[optB88-vdW//r²SCAN+rVV10] Si(110) slab with one H adsorbed on each Si atom of the top layer, reaction aniline → NHPh* + H* (by N-H scission, opening one of the surface's Si-Si bonds), 1.25 nm² surface unit cell (remark: not checked against measurements): reaction energy before product desorption, relative to the separated reactants = -0.26 eV
[rev-vdW-DF2] CH3C(CH3)O* dissociation to CH3C(CH2)O* + H* at the (110) surface of molybdenum (remark: not checked against measurements): ΔE_rxn (species adsorbed separately) = -0.67 eV
[optB88-vdW//rev-vdW-DF2] dissociation step *cyclo[CH(SiCl2)CHCHCHCH] → *C5H5 + *SiCl2 on TiSi2(021) (C49 phase, Si-terminated, axes a < c < b) (remark: not checked against measurements): ΔE_rxn (species adsorbed separately) = 0.02 eV
[rev-vdW-DF2] CH2CCHCH* + O* → CHCHCCH* + OH* on Ru(10-15) (remark: not checked against measurements): ΔE_rxn (species adsorbed separately) = 0.11 eV
[optB88-vdW//r²SCAN+rVV10] hydroxylated m-ZrO2(-111) slab carrying 4.5 bridging OH per nm², reaction O-H* + HfI4 → O-HfI3* + HI, 1.33 nm² surface unit cell (remark: not checked against measurements; other bonds change too): reaction energy before product desorption, relative to the separated reactants = -2.05 eV, reaction energy including product desorption, relative to the separated reactants = -1.45 eV, gaseous product desorption energy = 0.59 eV
[r²SCAN+rVV10] amorphous Si3N4 surface with 4.3 NH2 nm⁻² and 4.3 NH nm⁻², reaction [C2H3O2]* + MoF6 → F* + [C2H3O2]MoF5 at a full inhibitor layer of acetic acid (bound by AcOH + NH2* → C2H3O2* + NH3; 4.3 per nm²), less one molecule per cell,, 1.16 nm² surface unit cell (remark: not checked against measurements; its edge-sharing tetrahedra may be unusually reactive; one patch of a glass that a learned potential made; the slab has a lower form): reaction energy including product desorption, relative to the separated reactants = -0.21 eV
[optB88-vdW//rev-vdW-DF2] the reaction cyclo[CH(SiI2)CHCHCHCH]* → (Cp)* + SiI2* on Si-terminated TiSi(210) (axes b < c < a) (remark: not checked against measurements; a bond is so stretched that an adsorbate may be little more than its pieces): ΔE_rxn (species adsorbed separately) = -0.39 eV
[r²SCAN+rVV10] glassy InGaZnO4, reaction Ga-O + HF → Ga-F + H-O of one molecule with one Ga-O bond, for cleavage of one 1.89 Å bond chosen for its low final-state energy, with attack on Ga bound to 5 O and the leaving O bridging 2 Ga and 1 Zn at 96° and 149° to the cleaved bond (remark: this method missed its lab check on reaction energies; a learned potential made the glass; other bonds change too; the search is unsure in glasses with a metal; the molecule falls apart with no barrier; the attacked bond doesn't fully break): E(product) − E(empty glass) − E(free molecule) = -1.50 eV
[optB88-vdW//r²SCAN+rVV10] amorphous WO3, OH coverage 4.1 nm⁻² (native WOx model), reaction EtOH → OEt* + H* (by O-H scission; EtOH = ethanol), 1.46 nm² surface unit cell (remark: not checked against measurements; one patch of a glass that a learned potential made): reaction energy before product desorption, relative to the separated reactants = -0.70 eV
[rev-vdW-DF2] surface reaction CH3C_ads → CH3_ads + C_ads at the Si-terminated (10-12) surface of NbSi2 (remark: not checked against measurements): ΔE_rxn (species adsorbed separately) = 0.34 eV
[r²SCAN+rVV10] amorphous SiO2 with 4.1 OH per nm², reaction O-H* + HfCl4 → O-HfCl3* + HCl at a full inhibitor layer of 2,2,6,6-tetramethyl-3,5-heptanedione (enol) (bound by Hthd + OH* → C11H19O2* + H2O; 1.4 per nm²), 1.45 nm² cell (remark: not checked against measurements; one patch of a glass that a learned potential made; the reference layer relaxed to a lower form; the slab has a lower form): reaction energy before product desorption, relative to the separated reactants = -0.57 eV, reaction energy including product desorption, relative to the separated reactants = -0.73 eV
[RPBE//rev-vdW-DF2] the reaction cyclo[CCCH2CHCHCCHCH]* + O* → cyclo[CCCHCHCCHCHCH]* + OH* on Rh(111) (remark: not checked against measurements): ΔE_rxn (species adsorbed separately) = 0.02 eV
[RPBE//rev-vdW-DF2] Al(CH3CH(CH2)CH3)2I* → Al(CH3CH(CH2)CH3)I* + CH3CH(CH2)CH3* on the Al-terminated Al3Ti(110) surface (remark: this method puts whole depositions too far uphill): ΔE_rxn (species adsorbed separately) = -0.50 eV
[optB88-vdW//rev-vdW-DF2] SiH2F2* dissociation to SiHF2* + H* at the (211) surface of iridium (remark: not checked against measurements): ΔE_rxn (species adsorbed separately) = -1.75 eV
[rev-vdW-DF2] Al(CH3)2Cl2* + Rh(PF3)2* → Rh(CH3)(PF3)2* + Al(CH3)Cl2* on RhAl(110) (Al/Rh termination) (remark: this method puts whole depositions too far uphill): ΔE_rxn (species adsorbed separately) = 0.08 eV
[r²SCAN+rVV10//rev-vdW-DF2] CHCHCHCHCHCH* dissociation to 2 CHCHCH* on Cu(111) (remark: not checked against measurements): ΔE_rxn (species adsorbed separately) = 1.07 eV
[rev-vdW-DF2] reaction Si(CH3)2(N(CH3)2)* → N(CH3)2* + Si(CH3)2* on W(110) (remark: not checked against measurements): ΔE_rxn (species adsorbed separately) = -0.09 eV
[r²SCAN+rVV10] otherwise H-saturated Si(111), reaction Cl* + H* → HCl(g) (recombinative desorption) at two neighbouring top atoms (Ge-Cl and Ge-H), surface cell area 1.15 nm² (remark: not checked against measurements; a state with two lone dangling bonds may have a lower, spin-polarized form): net reaction energy to the desorbed, separated products = 2.48 eV, ΔEr to the adsorbed product state, prior to desorption = 2.19 eV, ΔE_des of the gaseous product = 0.29 eV
[optB88-vdW//rev-vdW-DF2] dissociation of adsorbed NHN into adsorbed NH and N on Mo/N-terminated β-Mo2N(001) (remark: not checked against measurements): ΔE_rxn (species adsorbed separately) = -1.37 eV
[optB88-vdW//rev-vdW-DF2] reaction Ti(N(CH3)2)2(NH2)Cl* → Ti(N(CH3)2)2(NH)Cl* + H* on N/Ti-terminated TiN(100) (remark: this method puts whole depositions too far uphill): ΔE_rxn (species adsorbed separately) = 0.37 eV
[rev-vdW-DF2] the reaction PH2* → PH* + H* on Si-terminated MnP-type RhSi(011) (axes b < a < c) (remark: not checked against measurements): ΔE_rxn (species adsorbed separately) = -0.16 eV
[rev-vdW-DF2//r²SCAN+rVV10] OH-terminated a-MoO3 (4.1 OH/nm²) as a model for molybdenum native oxide, reaction O-H* + Hf(NMe2)4 → O-Hf(NMe2)3* + HNMe2 (Hf(NMe2)4 = tetrakis(dimethylamido)hafnium) at a full inhibitor layer of ethanol (bound by EtOH + OH* → C2H5O* + H2O; 3.4 per nm²), 1.46 nm² surface unit cell (remark: not checked against measurements; may be too low, as electrons probably enter the slab's coarsely sampled conduction band; one patch of a glass that a learned potential made): reaction energy including product desorption, relative to the separated reactants = -1.36 eV
[rev-vdW-DF2] reaction Ni(iPr-dad)2* → Ni(iPr-dad)* + iPr-dad* on Si-terminated NiSi2(111), iPr-dad: 1,4-diisopropyl-1,4-diazabutadiene (remark: this method puts whole depositions too far uphill): ΔE_rxn (species adsorbed separately) = -3.21 eV
[optB88-vdW//rev-vdW-DF2] the reaction SiClF* → SiF* + Cl* on Si-terminated tetragonal MoSi2(112) (remark: not checked against measurements; the surface itself rearranges): ΔE_rxn (species adsorbed separately) = -0.10 eV